Calculated properties

SrCa₂Al₂N₄ (C2, #5)
functional: DD-r²SCANH with spin-orbit coupling
calculated band gap: 4.16 eV

BaLaZr3Os2SnS (P4/nmm)
functional: r²SCAN
remark: the magnetic order is undecided
max. atomic moment: 0.49 Bohr magnetons
μ_0M_s: 0.05 T
magnitude of the spin polarisation of the Fermi-level density of states: 7 %
energy change from FM to the most stable non-FM ordering: 0.0 meV per magnetic atom

LaBeB5 (P4mm)
functional: HSE06
calculated band gap: 0.00 eV

Na₂AgAuO₂ (100) (Fmmm, #69)
functional: r²SCAN
surface energy per unit area: 0.36 J m-2

orthorhombic InS (Pnnm)
functional: r²SCAN+rVV10
shallow-acceptor binding energy (hydrogenic effective-mass model): 30.5 meV
acceptor Bohr radius: 15.3 Å
ionisation energy of a hydrogen-like donor: 21.7 meV
donor Bohr radius: 21.6 Å
static permittivity εs in the screened Coulomb potential of a point charge: 15.2

K₇YIrTa₇O₂₄ (P1, #1)
functional: r²SCANh
calculated band gap: 2.10 eV

NiPb₂ (I4/mcm, #140)
functional: r²SCAN
average volume per atom: 21.6 Å3/atom

CsRaBiTeO₆ (P4/nmm, #129)
functional: r²SCAN
magnetic moment: 0.00 μB/atom

Zn4Te3Se (P-43m)
functional: HSE06
calculated band gap: 2.08 eV

CsV₇O₁₆ (P4̄, #81)
functional: r²SCAN
formation energy: -2.55 eV/atom

Sr2FeTiO6 (P4/mmm), neutral O vacancy, O-rich
functional: r²SCAN+U
defect formation enthalpy ΔHf: 0.64 eV

MgNb₁₂PbSi₄C₆ (P6̄, #174)
functional: r²SCAN
crystal density: 7.26 g cm⁻³
energy relative to competing phases: 142 meV atom⁻¹
cohesive energy of the solid: 6.60 eV/atom
total DOS at the Fermi energy: 0.39 per eV per atom

NaLaS₂ (C2/m, #12)
functional: r²SCAN
magnetic moment: 0.00 μB/atom

NaRhBi (I4/mmm, #139)
functional: r²SCAN+rVV10
crystal density: 8.31 g cm⁻³
energy relative to competing phases: 86 meV atom⁻¹
cohesive energy of the solid: 3.39 eV/atom
total DOS at the Fermi energy: 0.30 per eV per atom

Sc6Cu17Al7 (Fm-3m)
functional: r²SCAN
average volume per atom: 14.3 Å3/atom

TiSi10P12 (P3m1)
functional: r²SCAN
formation energy: -0.25 eV/atom

TbRu₂P (010) (Pnma, #62)
functional: r²SCAN
surface energy per unit area: 1.61 J m-2

Cu2Ga2Te3S (C2)
functional: r²SCAN+rVV10
magnetic moment: 0.00 μB/atom

CaAl₃ (112̄6) (R3̄m, #166)
functional: r²SCAN
surface energy per unit area: 0.88 J m-2

SrLaGaO4 (Cmcm)
functional: r²SCAN
self-trapping energy of the hole polaron: 0.69 eV
depth of the in-gap state of the self-trapped hole: 2.05 eV

ZrNi₄Sn (331) (F4̄3m, #216)
functional: r²SCAN
surface energy per unit area: 1.83 J m-2

ordered Mg₀.₅Zn₀.₅O (I4̄2d, #122)
functional: r²SCAN
average volume per atom: 11.8 Å3/atom

MoGa₂ (001) (Fddd, #70)
functional: r²SCAN
vacuum work function: 4.27 eV

Ra3SiO (Pnma), La on Ra's site
functional: the study of a defect (r²SCAN+rVV10, against HSE06's band edges)
defect formation energy at mid-gap under the most favorable growth conditions: 0.49 eV